Simulation summary

RPBE//rev-vdW-DF2 predicts that the reaction Ru(CF3C(O)CC(CF3)O)(hfac)* → Ru(hfac)* + CF3C(O)CC(CF3)O* on Ru(0001) (hfac: hexafluoroacetylacetonate) (remark: the barrier may be too low, as DFT didn't follow the whole path; DFT didn't follow the whole path) has an E$_{a}$ from the adsorbed reactant of 0.91 eV.

r²SCAN+rVV10//rev-vdW-DF2 gives the reaction Rh(EtCp)(cod)* → Rh(cyclo[CCH2CH2CHCHCH2CH2CH])(EtCp)* + H* on Rh(211) (cod: 1,5-cyclooctadiene) (remark: the same calculation in rev-vdW-DF2 missed its lab check; the slab's lower magnetic state isn't used) an E$_{a}$ from the adsorbed reactant of 0.46 eV and a transition-state energy relative to the gas-phase reactant of -3.43 eV.

RPBE//rev-vdW-DF2 predicts that N$_{2}$H$_{4}$* dissociation to 2 NH$_{2}$* on Mo(110) pre-covered with 8.0 O atoms/nm² (surface cell area 1.12 nm²) has an E$_{a}$ from the adsorbed reactant of 0.58 eV, an activation barrier for the back reaction starting from separately adsorbed products of 2.59 eV and a ΔΔE_TS (covered − clean, each vs. gas phase) of 0.44 eV.

rev-vdW-DF2 predicts that the reaction SiCl3I* → SiCl2I* + Cl* on Si-terminated C49-TiSi2(021) (axes a < c < b) (remark: this method missed its lab check) has an E$_{a}$ from the adsorbed reactant of 0.51 eV and a transition-state energy relative to the gas-phase reactant of 0.07 eV.

RPBE//rev-vdW-DF2 gives SiClCH3(ads) → SiCH3(ads) + Cl(ads) on the Ir(111) surface an E$_{a}$ from the adsorbed reactant of 0.17 eV.

optB88-vdW//rev-vdW-DF2 predicts that the reaction RuH(PF3)3* → RuH(PF3)2* + PF3* on Al-terminated RuAl(100) (remark: the same calculation in rev-vdW-DF2 missed its lab check; only an estimate, as no saddle converged) has an E$_{a}$ from the adsorbed reactant of 0.61 eV.

RPBE//rev-vdW-DF2 predicts that the dissociation of adsorbed CH$_{3}$NC(CH$_{3}$)NC into adsorbed CH$_{2}$NC(CH$_{3}$)NC and H on Ni(111) has an E$_{a}$ from the adsorbed reactant of 1.03 eV.

RPBE//rev-vdW-DF2 predicts that the reaction Ta(N(CH3)2)4(NH2)* → Ta(N(CH3)2)4(NH)* + H* on N-terminated ε-TaN(10-11) has an E$_{a}$ from the adsorbed reactant of 0.65 eV.

RPBE//rev-vdW-DF2 predicts that the reaction MoF6* → MoF5* + F* on Si-terminated hexagonal MoSi2(10-11) (remark: the surface itself rearranges) has an E$_{a}$ from the adsorbed reactant of 0.85 eV and a transition-state energy relative to the gas-phase reactant of -0.10 eV.

RPBE//rev-vdW-DF2 gives the reaction cyclo[CH(SiH)CHCHCHCH]* → (Cp)* + SiH* on Si-terminated IrSi(011) (axes b < a < c) (remark: the saddle has no imaginary mode on a rigid slab) an E$_{a}$ from the adsorbed reactant of 0.41 eV.

rev-vdW-DF2 gives the reaction WO(Cp)* → WO* + (Cp)* on W(110) (remark: this method missed its lab check) an E$_{a}$ from the adsorbed reactant of 0.90 eV.

r²SCAN+rVV10//rev-vdW-DF2 predicts that Mo(NH)Cl$_{2}$* → Mo(HCl)NCl* on the Mo/N-terminated β-Mo$_{2}$N(001) surface (remark: the same calculation in rev-vdW-DF2 missed its lab check; only an estimate, as no saddle converged) has an E$_{a}$ from the adsorbed reactant of 2.13 eV.

rev-vdW-DF2 gives the reaction TiBr$_{2}$(a) → TiBr(a) + Br(a) on Al-terminated γ-TiAl(110) (remark: this method missed its lab check) an E$_{a}$ from the adsorbed reactant of 0.82 eV.